Computed values

According to HSE, substitutional magnesium on the indium site in cubic indium oxide (charge +1, spin 1, on the In site with 6 O at a mean 2.19 Å, about C1 symmetry, nucleus: O with 1 Mg at 2.20 Å and 2 In at 2.20 to 2.30 Å, with the most spin) (remark: a lower, rearranged state exists) has an integrated p spin density inside the atomic PAW sphere of 0.644 electrons.

At the HSE level, substitutional boron on the silicon site in beta-silicon nitride (charge 0, spin 1/2, about Cs symmetry, nucleus: N with 1 B at 1.58 Å and 2 Si at 1.73 Å, 2.64 Å from the atom with the most spin, mean of 2 alike) shows an integrated p spin density inside the atomic PAW sphere of 0.015 electrons.

At the HSE level, Si on Hf's site next to interstitial H in monoclinic HfO2 (P21/c) (charge 0, spin 1/2, about C1 symmetry, nucleus: O with 3 Hf at 2.10 to 2.18 Å, 2.55 Å from the atom with the most spin) (remark: this charge is never the stable one) shows an integrated p spin density inside the atomic PAW sphere of 0.023 electrons.

According to HSE, the complex formed by substitutional arsenic on the silicon site and substitutional arsenic on the silicon site in low quartz (silica) (charge +1, spin 1/2, about C1 symmetry, nucleus: O with 1 Si at 1.66 Å and 1 As at 1.68 Å, 4.41 Å from the atom with the most spin) (remark: this charge is never the stable one) has an integrated p spin density inside the atomic PAW sphere of 0.012 electrons.

According to HSE, substitutional copper on the silicon site in sinoite (disilicon dinitride oxide) (charge +1, spin 2, about C1 symmetry, nucleus: N with 2 Si at 1.74 to 1.75 Å and 1 Cu at 1.88 Å, 1.88 Å from the atom with the most spin) has an integrated p spin density inside the atomic PAW sphere of 0.502 electrons.

At the HSE level, the complex formed by substitutional tin on the gallium site and a gallium monovacancy in IGZO (P2/m, #10) (Ga and Zn ordered in rows, charge -1, spin 1/2, about C1 symmetry, nucleus: O with 1 Ga at 1.88 Å and 1 Zn at 1.99 Å, with the most spin) (remark: this charge is never the stable one) shows an integrated p spin density inside the atomic PAW sphere of 0.662 electrons.

At the HSE level, interstitial nitrogen in wurtzite aluminum nitride (P6_3mc, #186) (charge -2, spin 1/2, about Cs symmetry, nucleus: N with 4 Al at 1.75 to 1.97 Å, with the most spin) (remark: this charge is never the stable one) shows an integrated p spin density inside the atomic PAW sphere of 0.318 electrons.

According to HSE, the complex formed by substitutional carbon on the aluminum site and a hydrogen interstitial defect in corundum (alumina) (charge -1, spin 1/2, about C1 symmetry, nucleus: O with 1 C at 1.40 Å and 3 Al at 1.83 to 2.20 Å, 1.4 Å from the atom with the most spin) (remark: this charge is never the stable one) has an integrated p spin density inside the atomic PAW sphere of 0.050 electrons.

At the HSE level, substitutional nickel on the gallium site in beta-gallium oxide (charge -1, spin 1, on the Ga site with 6 O at a mean 2.00 Å, about Cs symmetry, nucleus: O with 2 Ga at 1.80 to 1.90 Å and 1 Ni at 2.03 Å, 2.03 Å from the atom with the most spin, mean of 2 alike) shows an integrated p spin density inside the atomic PAW sphere of 0.034 electrons.

At the HSE level, substitutional cobalt on the zinc site in wurtzite zinc oxide (P6_3mc, #186) (charge +1, spin 2, about Cs symmetry, nucleus: O with 1 Co at 1.86 Å and 3 Zn at 2.02 to 2.06 Å, 1.86 Å from the atom with the most spin) shows an integrated p spin density inside the atomic PAW sphere of 0.167 electrons.

At the HSE level, the complex formed by substitutional aluminum on the gallium site and interstitial nitrogen in wurtzite gallium nitride (charge +2, spin 1/2, about C1 symmetry, nucleus: N with 4 Ga at 1.88 to 1.95 Å, 3.84 Å from the atom with the most spin) shows an integrated p spin density inside the atomic PAW sphere of 0.021 electrons.

According to HSE, a silicon monovacancy in hafnium silicate (I4_1/amd, #141) (charge -1, spin 1/2, about C1 symmetry, nucleus: O with 1 O at 1.31 Å and 2 Hf at 2.17 to 2.30 Å, 1.31 Å from the atom with the most spin) has an integrated p spin density inside the atomic PAW sphere of 0.207 electrons.

At the HSE level, substitutional germanium on the hafnium site in ordered Hf0.5Zr0.5O2 (Pc, #7) (polar orthorhombic phase, Hf and Zr in alternate (001) planes, charge +1, spin 1/2, about C1 symmetry, nucleus: O with 2 Hf at 2.01 to 2.24 Å and 1 Zr at 2.15 Å, 2.76 Å from the atom with the most spin) shows an integrated p spin density inside the atomic PAW sphere of 0.038 electrons.